Task: estimate the rev-vdW-DF2//r2SCAN+rVV10 result for the removal of one surface atom as AuBr(g) on initially bare Au(100), after adsorbing 17.8 Br per nm² (1.34 nm² cell) (remark: not checked against measurements; a rebuilt layer, which a real surface needn't reach; an upper bound).
Answer: removal energy (at the easiest site found, with any ligands taken from the surface) 1.72 eV

Q: What does HSE06-D3//r2SCAN+rVV10 give for HBr adsorbed on hydroxylated wurtzite ZnO(0001), with 5.6 bridging OH per nm² (coverage 0.92 per nm², intact) (remark: not checked against measurements; the slab has an unscreened polarization field; at best metastable, as a reacted form is lower in r2SCAN+rVV10; a bond of the surface opens)?
A: The adsorption energy (negative if bound) is -0.23 eV.

Q: What does RPA@PBEsol//r2SCAN+rVV10 give for SiCl4 on clean TiN(100) (molecular adsorption, coverage 0.86 nm⁻²) (remark: not checked against measurements; at best metastable, as a reacted form is lower in r2SCAN+rVV10)?
A: The adsorption energy (negative if bound) is -1.71 eV.

Task: estimate the DD-PBE0 result for an H2O impurity (one molecule, intact or as two OH) in amorphous 2:1:3 In-Ga-Zn oxide (at a site beside a void where it rests at charge 0 as two hydroxyls, with O bonded to Zn at 2.03 Å, Zn at 2.23 Å, In at 2.27 Å, and O bonded to Ga at 1.89 Å, Zn at 1.99 Å, Zn at 2.20 Å) (remark: a learned potential made the glass; not checked against measurements, and a related check on crystals missed; one site in one model; includes a lasting rearrangement of the glass).
Answer: energy as two hydroxyls less that as the whole molecule -1.74 eV

Task: estimate the transition-state theory on optB88-vdW//r2SCAN+rVV10 result for the reaction O-H* + Ru(EtCp)2 → O-Ru(EtCp)* + EtCpH (Ru(EtCp)2 = bis(ethylcyclopentadienyl)ruthenium) at a full inhibitor layer of bis(dimethylamino)dimethylsilane (bound by SiMe2(NMe2)2 + H* → SiC4H12N* + C2H7N; 3.1 per nm²), less one molecule per cell, on non-crystalline Ta2O5 with 4.7 surface OH groups per square nanometer (in-plane cell area 1.27 nm², pressure of the gas 10 Pa) (remark: not checked against measurements; no saddle was found; one patch of a glass that a learned potential made; the products lie above the transition state; the slab has a lower form; with estimated vibrations).
Answer: log10 of the reaction probability per collision (250 °C) -17.1

Task: estimate the rev-vdW-DF2 result for the reaction Rh(EtCp)(cod)(g) + 0.9911 chd(g) → Rh(s) + 2.743 cyclo[C(CHCH3)CHCHCHCH](g) + 1.746 CH4(g) (chd: 1,3-cyclohexadiene, cod: 1,5-cyclooctadiene) (remark: this method missed its lab check, putting depositions too far uphill).
Answer: electronic reaction energy 1.21 eV, reaction free energy with each gas at 1 bar (200 °C) -1.36 eV, reaction free energy with each gas at 1 bar (300 °C) -1.84 eV and reaction free energy with each gas at 1 bar (400 °C) -2.32 eV

Q: What does rev-vdW-DF2 give for a vacancy of Pd in free-standing monolayer PdS2 (pentagonal) (remark: not checked against measurements)?
A: The formation energy when neutral (from fcc Pd) is 2.37 eV, the formation energy when neutral (S-rich) is 1.79 eV and the formation energy when neutral (Pd-rich) is 2.37 eV.

Task: estimate the HSE06 on r2SCAN geometries result for an In atom (bonded to 5 O and 1 H; to 4 O without the defect; 2.04 Å from the defect) at interstitial H (charge -1; as H on metal; nearest metals In at 1.9 Å, In at 2.0 Å, In at 2.9 Å, In at 3.1 Å and In at 3.1 Å) in a-In2O3 (remark: such values missed their lab check, which had only other elements; a learned potential made the glass; usually not the lowest form at this charge).
Answer: quadrupole coupling C_Q of ¹¹⁵In -290 MHz

Q: What does ωB97M-V//ωB97X-D3(BJ) give for the vapor-phase conversion of Rh(CH2CHCH2)(CO)2 and Al(CH3)3 into Rh(CH3)(CO)2 and Al(CH2CHCH2)(CH3)2 by exchange of ligands (remark: not checked against measurements)?
A: The reaction enthalpy at 298 K is 151.8 kJ/mol, the Gibbs energy of reaction at 100 °C and 1 bar is 142.2 kJ/mol, the Gibbs energy of reaction at 200 °C and 1 bar is 139.1 kJ/mol, the Gibbs energy of reaction at 300 °C and 1 bar is 135.9 kJ/mol and the Gibbs energy of reaction at 400 °C and 1 bar is 132.6 kJ/mol.

Q: What does scalar-relativistic PBE0 give for an isolated pair of neutral Ni and Cs atoms (lowest electronic state found, relative to the separate atoms) (remark: not checked against measurements)?
A: The interaction energy (0.7 Å apart) is 709.2 eV, the interaction energy (0.8 Å apart) is 425.1 eV, the interaction energy (0.9 Å apart) is 254.6 eV, the interaction energy (1 Å apart) is 154.0 eV, the interaction energy (1.1 Å apart) is 94.70 eV and the interaction energy (1.2 Å apart) is 59.05 eV.

Q: What does scalar-relativistic r2SCAN give for the Ga–Xe pair (neutral atoms, isolated) (positive sign corresponds to δ+ on Xe, lowest electronic state obtained)?
A: The dipole moment (0.7 Å apart) is 2.24 D, the dipole moment (0.8 Å apart) is 1.12 D, the dipole moment (0.9 Å apart) is 1.97 D, the dipole moment (1 Å apart) is 2.91 D, the dipole moment (1.1 Å apart) is 3.59 D and the dipole moment (1.2 Å apart) is 4.04 D.

Task: estimate the ωB97M-V//ωB97X-D3(BJ) result for gas-phase negative ion formation via e⁻ + RuO3 → RuO2 + O⁻ (remark: not checked against measurements; unsure, as CCSD(T) disagrees).
Answer: thermochemical threshold energy at 0 K 2.40 eV